Relaxed structures from a DFT study of the reaction Si2H6 → SiH3* + SiH3* (dissociative adsorption) on bare W(110)

They can include metastable forms and reference structures, such as a clean host or a free molecule. Learned potentials proposed many of the starting structures, and made any amorphous part.

A slab (H6Si2W64), relaxed in r2SCAN+rVV10 with the first 32 atoms held:
72
Lattice="10.9511 0 0 -3.6504 10.3248 0 0 0 25" pbc="T T F"
W 0.913 1.291 6
W 3.65 1.291 6
W 6.388 1.291 6
W 9.126 1.291 6
W 0 3.872 6
W 2.738 3.872 6
W 5.475 3.872 6
W 8.213 3.872 6
W -0.913 6.453 6
W 1.825 6.453 6
W 4.563 6.453 6
W 7.301 6.453 6
W -1.825 9.034 6
W 0.913 9.034 6
W 3.65 9.034 6
W 6.388 9.034 6
W 0 0 8.235
W 2.738 0 8.235
W 5.476 0 8.235
W 8.213 0 8.235
W -0.913 2.581 8.235
W 1.825 2.581 8.235
W 4.563 2.581 8.235
W 7.301 2.581 8.235
W -1.825 5.162 8.235
W 0.913 5.162 8.235
W 3.65 5.162 8.235
W 6.388 5.162 8.235
W -2.738 7.744 8.235
W 0 7.744 8.235
W 2.738 7.744 8.235
W 5.475 7.744 8.235
W 0.909 1.293 10.471
W 3.655 1.281 10.485
W 6.382 1.295 10.457
W 9.118 1.294 10.488
W 0.005 3.869 10.481
W 2.748 3.864 10.487
W 5.486 3.87 10.485
W 8.225 3.885 10.459
W 1.83 6.449 10.48
W -0.913 6.454 10.484
W 4.559 6.456 10.471
W 7.296 6.461 10.481
W -1.834 9.036 10.481
W 0.904 9.019 10.459
W 3.645 9.04 10.488
W 6.381 9.039 10.477
W 2.725 0.003 12.629
W 10.941 0.019 12.64
W -0.888 2.59 12.643
W -1.828 5.172 12.63
W 0.894 5.176 12.64
W 6.381 5.173 12.629
W -0.009 7.743 12.63
W 2.738 7.718 12.643
W 5.454 7.746 12.64
W 8.204 7.75 12.64
W 1.823 2.581 12.668
W 4.563 2.581 12.717
W 7.328 2.603 12.696
W 3.65 5.164 12.668
W 1.814 10.292 12.696
W 4.585 10.309 12.661
H 3.274 3.493 13.788
H 7.499 2.595 14.496
H 1.88 10.134 14.496
Si 6.11 1.488 14.573
Si 6.145 1.47 16.901
H 7.327 0.714 17.385
H 4.906 0.819 17.392
H 6.22 2.868 17.386

A slab (H6Si2W64), relaxed in r2SCAN+rVV10 with the first 32 atoms held:
72
Lattice="10.9511 0 0 -3.6504 10.3248 0 0 0 25" pbc="T T F"
W 0.913 1.291 6
W 3.65 1.291 6
W 6.388 1.291 6
W 9.126 1.291 6
W 0 3.872 6
W 2.738 3.872 6
W 5.475 3.872 6
W 8.213 3.872 6
W -0.913 6.453 6
W 1.825 6.453 6
W 4.563 6.453 6
W 7.301 6.453 6
W -1.825 9.034 6
W 0.913 9.034 6
W 3.65 9.034 6
W 6.388 9.034 6
W 0 0 8.235
W 2.738 0 8.235
W 5.476 0 8.235
W 8.213 0 8.235
W -0.913 2.581 8.235
W 1.825 2.581 8.235
W 4.563 2.581 8.235
W 7.301 2.581 8.235
W -1.825 5.162 8.235
W 0.913 5.162 8.235
W 3.65 5.162 8.235
W 6.388 5.162 8.235
W -2.738 7.744 8.235
W 0 7.744 8.235
W 2.738 7.744 8.235
W 5.475 7.744 8.235
W 0.914 1.279 10.479
W 3.629 1.289 10.453
W 6.373 1.286 10.48
W 9.115 1.301 10.483
W 0.011 3.861 10.482
W 2.753 3.877 10.479
W 5.497 3.874 10.453
W 8.211 3.884 10.479
W -0.905 6.447 10.478
W 1.826 6.451 10.476
W 4.568 6.452 10.491
W 7.308 6.473 10.462
W -1.833 9.014 10.462
W 0.907 9.036 10.491
W 3.65 9.036 10.476
W 6.38 9.041 10.479
W 10.938 0.004 12.623
W -1.812 5.158 12.623
W -2.738 7.743 12.611
W 2.737 7.744 12.649
W 7.36 2.542 12.73
W -0.912 2.581 12.66
W 1.767 2.621 12.731
W 4.563 2.582 12.658
W 0.917 5.177 12.656
W 3.625 5.182 12.653
W 6.386 5.192 12.681
W 0.019 7.732 12.651
W 5.456 7.756 12.651
W -0.911 10.295 12.681
W 1.85 10.306 12.653
W 4.558 10.31 12.656
H 2.702 0.033 14.516
Si 3.296 1.632 14.542
Si 5.832 3.529 14.542
H 6.424 5.128 14.516
H 1.769 2.508 14.561
H 7.353 2.657 14.563
H 3.431 1.619 16.018
H 5.693 3.542 16.018

A slab (H6Si2W64), relaxed in r2SCAN+rVV10 with the first 32 atoms held:
72
Lattice="10.9511 0 0 -3.6504 10.3248 0 0 0 25" pbc="T T F"
W 0.913 1.291 6
W 3.65 1.291 6
W 6.388 1.291 6
W 9.126 1.291 6
W 0 3.872 6
W 2.738 3.872 6
W 5.475 3.872 6
W 8.213 3.872 6
W -0.913 6.453 6
W 1.825 6.453 6
W 4.563 6.453 6
W 7.301 6.453 6
W -1.825 9.034 6
W 0.913 9.034 6
W 3.65 9.034 6
W 6.388 9.034 6
W 0 0 8.235
W 2.738 0 8.235
W 5.476 0 8.235
W 8.213 0 8.235
W -0.913 2.581 8.235
W 1.825 2.581 8.235
W 4.563 2.581 8.235
W 7.301 2.581 8.235
W -1.825 5.162 8.235
W 0.913 5.162 8.235
W 3.65 5.162 8.235
W 6.388 5.162 8.235
W -2.738 7.744 8.235
W 0 7.744 8.235
W 2.738 7.744 8.235
W 5.475 7.744 8.235
W 0.907 1.297 10.475
W 3.647 1.275 10.482
W 6.374 1.286 10.454
W 9.12 1.295 10.489
W -0.005 3.877 10.484
W 2.747 3.867 10.484
W 5.483 3.866 10.478
W 8.213 3.887 10.454
W 1.835 6.446 10.473
W 4.57 6.446 10.484
W -0.896 6.466 10.461
W 7.314 6.462 10.482
W -1.835 9.041 10.485
W 0.906 9.013 10.461
W 3.644 9.037 10.484
W 6.38 9.038 10.475
W 2.722 0.007 12.63
W 0.93 5.15 12.641
W -0.001 7.743 12.61
W 2.755 7.731 12.641
W 8.201 7.756 12.63
W 10.934 0.012 12.65
W -0.893 2.559 12.67
W 1.8 2.581 12.653
W 4.499 2.613 12.712
W 7.318 2.569 12.665
W -1.8 5.177 12.679
W 3.629 5.177 12.671
W 6.337 5.212 12.711
W 5.467 7.768 12.653
W 1.819 10.297 12.678
W 4.59 10.314 12.67
H 5.39 0.028 14.51
Si 6.041 1.605 14.539
Si 7.8 4.095 14.538
H 9.068 5.236 14.51
H 4.568 2.546 14.551
H 6.424 5.173 14.551
H 6.165 1.589 16.016
H 7.856 3.982 16.016

A slab (H6Si2W64), relaxed in r2SCAN+rVV10 with the first 32 atoms held:
72
Lattice="10.9511 0 0 -3.6504 10.3248 0 0 0 25" pbc="T T F"
W 0.913 1.291 6
W 3.65 1.291 6
W 6.388 1.291 6
W 9.126 1.291 6
W 0 3.872 6
W 2.738 3.872 6
W 5.475 3.872 6
W 8.213 3.872 6
W -0.913 6.453 6
W 1.825 6.453 6
W 4.563 6.453 6
W 7.301 6.453 6
W -1.825 9.034 6
W 0.913 9.034 6
W 3.65 9.034 6
W 6.388 9.034 6
W 0 0 8.235
W 2.738 0 8.235
W 5.476 0 8.235
W 8.213 0 8.235
W -0.913 2.581 8.235
W 1.825 2.581 8.235
W 4.563 2.581 8.235
W 7.301 2.581 8.235
W -1.825 5.162 8.235
W 0.913 5.162 8.235
W 3.65 5.162 8.235
W 6.388 5.162 8.235
W -2.738 7.744 8.235
W 0 7.744 8.235
W 2.738 7.744 8.235
W 5.475 7.744 8.235
W 0.918 1.282 10.471
W 3.651 1.291 10.478
W 6.382 1.299 10.472
W 9.126 1.291 10.489
W 0.013 3.862 10.483
W 2.758 3.883 10.464
W 5.498 3.885 10.477
W 8.238 3.883 10.456
W -0.908 6.452 10.478
W 1.825 6.453 10.474
W 4.558 6.454 10.478
W 7.301 6.453 10.486
W -1.847 9.022 10.478
W 0.892 9.023 10.464
W 3.637 9.044 10.484
W 6.364 9.023 10.456
W 9.121 5.131 12.631
W 0.897 5.173 12.645
W 3.642 5.182 12.635
W 6.378 5.174 12.645
W -2.728 7.731 12.645
W 0.009 7.725 12.636
W 2.753 7.735 12.646
W 5.48 7.776 12.631
W 8.223 0.017 12.679
W 1.823 2.616 12.69
W 4.539 2.63 12.707
W 7.343 2.606 12.653
W 10.028 2.565 12.678
W -0.888 10.276 12.707
W 1.828 10.291 12.692
W 7.258 10.301 12.652
H 2.782 0.048 14.537
Si 1.276 0.948 14.529
Si 6.026 1.635 14.531
H 4.52 2.535 14.537
H 1.739 2.585 14.525
H 1.917 10.321 14.525
H 1.136 0.92 16.005
H 6.163 1.659 16.007
